Q: What does PBEsol give for IrMo7 (Pm-3)?
A: The Hill-averaged shear modulus G_H is 126.8 GPa, the polycrystalline Young's modulus (Hill) is 332.1 GPa, the elastic tensor component C11 is 538.7 GPa, the elastic tensor component C12 is 166.3 GPa, the elastic tensor component C44 is 97.65 GPa and the ν_H is 0.309.

Task: estimate the HSE06 result for Be2CdSSe2 (Cmc21) (remark: without LO-TO splitting).
Answer: highest phonon wavenumber at q = 0 (without LO–TO splitting) 534 1/cm